Computed values

Within DFT (r2SCAN), HfSi₂ (space group Cmcm, orthorhombic) (C49 structure, axes c < a < b, in tension along [001], other stresses relaxed) (remark: past the first instability in r2SCAN) is found to have a volume change at 12.5% tensile strain of 5.7 %, a volume change at 15% tensile strain of 7.2 %, a volume change at 17.5% tensile strain of 8.7 %, a volume change at 20% tensile strain of 10.0 %, a volume change at 22.5% tensile strain of 11.3 % and a volume change at 25% tensile strain of 12.2 %. Within DFT (r2SCAN), CdTe (space group F-43m) (in tension along [210], other stresses relaxed) is found to have a volume change at 15% tensile strain of 2.7 %, a volume change at 17.5% tensile strain of 2.5 %, a volume change at 20% tensile strain of 2.0 %, a volume change at 22.5% tensile strain of 0.7 %, a volume change at 25% tensile strain of -0.9 % and a volume change at 27.5% tensile strain of -3.1 %. Ordered P-for-Ge substitution (1 per 16 Ge sites) in Ge (space group Fd3̄m, cubic) (neutral Ge15P cell of symmetry F-43m, in shear on (111) along [11-2], other stresses relaxed) was studied in DFT (r2SCAN), where its volume strain εV under 42% applied shear strain equals -5.8 % and its volume strain εV under 45.5% applied shear strain equals -6.8 %. RuSi (space group Pm3̄m, cubic) (in biaxial tension in (111), equal strains in the plane, free along its normal) was studied in DFT (r2SCAN) (remark: past the first instability in r2SCAN), where its ΔV/V0 at 6% biaxial strain equals 7.1 %, its ΔV/V0 at 8% biaxial strain equals 10.3 %, its ΔV/V0 at 10% biaxial strain equals 13.6 %, its ΔV/V0 at 12% biaxial strain equals 17.1 %, its ΔV/V0 at 14% biaxial strain equals 20.8 % and its ΔV/V0 at 16% biaxial strain equals 24.6 %.